Crystal, Space group, System, Method, Remark, Result
LiNbB4, P6/mmm, -, r²SCAN, -, r2SCAN resistivity of a square wire of width 8 nm at 300 K 31.4 μΩ-cm
Y2Zn2Al, Immm, -, GGA-PBE, -, magnetic moment per atom 0.00 μB per atom
BaZn₂P₂, "P3̄m1, trigonal", -, r²SCAN, -, r2SCAN high-frequency relative permittivity 10.51
La₃Tl₅, "Cmcm, orthorhombic", -, r2SCAN+rVV10, -, crystal density 10.10 g/cm^3; E_hull (compound itself excluded from the hull) -43 meV per atom; atomisation energy per atom 3.62 eV per atom; DOS(E_F) 0.59 per eV per atom
H₈Si₇O₃F₆, "P1, triclinic", -, r2SCAN+rVV10, -, magnetic moment per atom 0.00 μB per atom
CrOsAs4, P2/m, -, HSE, -, calculated bandgap energy 0.39 eV
Al₂Sn₄O₇, "P3̄m1, trigonal", -, r²SCAN, -, crystal density 4.30 g/cm^3; atomisation energy per atom 5.07 eV per atom
LaRuBN, "P4/nmm, tetragonal", -, anisotropic Eliashberg theory in PBEsol, -, critical temperature within the anisotropic Migdal–Eliashberg formalism 8.6 K
Bi2CdO4, C2/m, -, r2SCAN+D4, -, crystal density 8.57 g/cm^3; E_hull (compound itself excluded from the hull) 17 meV per atom
Li₂RhH₃, "Immm, orthorhombic", -, r²SCAN, -, mean atomic volume 8.5 Å^3/atom
NaAlTe₂, "Pna2₁, orthorhombic", -, r2SCAN+rVV10, -, mean atomic volume 31.6 Å^3/atom
TlVTeO₅, "P1, triclinic", -, r²SCAN, -, enthalpy of formation -1.68 eV per atom
olivine-type Mg₂SnSe₄, -, -, r2SCAN+rVV10, -, magnetic moment per atom 0.00 μB per atom
MgMnCl₆, "R3, rhombohedral", -, r2SCAN+rVV10, -, enthalpy of formation -1.59 eV per atom
KZnScSe₃, "P2₁/m, monoclinic", -, r2SCAN+rVV10, -, magnetic moment per atom 0.00 μB per atom
Sr₂CoSbO₆, "P1̄, triclinic", -, r2SCAN+U, -, crystal density 6.06 g/cm^3; E_hull (compound itself excluded from the hull) -2 meV per atom
ZrVO₃(PO₄), "P2₁/c, monoclinic", -, r²SCAN, -, calculated E_g^dir 3.45 eV
C54 TiGe2, Fddd, -, r²SCAN, -, enthalpy of formation -0.40 eV per atom
wurtzite CuI, P63mc, -, r2SCAN with spin-orbit coupling, -, valence-band-edge valley splitting calculated with r²SCAN 0.000 meV
Cs2AlH5, P4/mmm, -, r²SCAN, -, ε_s 19.5
NaIr2O6, P-31m, -, GGA-PBEsol, -, crystal density 7.15 g/cm^3; DOS(E_F) 0.32 per eV per atom
Ba₃B₂Se₆, "C2/c, monoclinic", -, r2SCAN+rVV10, -, mean atomic volume 28.1 Å^3/atom
Rb2CuTaS4, Fddd, -, r²SCAN, -, enthalpy of formation -1.28 eV per atom
MgZn(CN₂)₂, "C2/m, monoclinic", -, HSE, -, mean atomic volume 10.8 Å^3/atom
K₃(PF₆)₂I, "R3̄c, rhombohedral", -, r2SCAN+rVV10, -, crystal density 3.00 g/cm^3; E_hull (compound itself excluded from the hull) 21 meV per atom; atomisation energy per atom 4.11 eV per atom
LiNi2Al, Fm-3m, -, GGA-PBEsol, -, calculated bandgap energy 0.00 eV
SrTaN₂, "R3̄m, rhombohedral", -, "PBEsol, Reuss's bound at 300 K", -, PBEsol Reuss bulk modulus K_R at 300 K 187.6 GPa
monoclinic aluminum niobate, "C2/m, monoclinic", -, r²SCAN, without LO-TO splitting, highest Γ-point phonon frequency 945 cm⁻¹
MnSn2F6, Ccc2, -, "r2SCAN, at 0 K, by one route", -, spontaneous polarisation 48.1 μC cm⁻²
Rb₂LiVO₄, "Cc, monoclinic", -, r2SCAN+rVV10, -, crystal density 3.79 g/cm^3; E_hull (compound itself excluded from the hull) 25 meV per atom; atomisation energy per atom 4.90 eV per atom
Sr₃Zn₃Sb₄, "I4̄3d, cubic", -, r²SCAN, -, magnetic moment per atom 0.00 μB per atom
cubic zinc sulfide, -, carriers: holes, "PBEsol, with the gap widened to HSE06's", -, high-frequency dielectric constant with the band gap corrected to the HSE06 value 5.2; ε_static (E_g widened to the HSE06 value) 8.4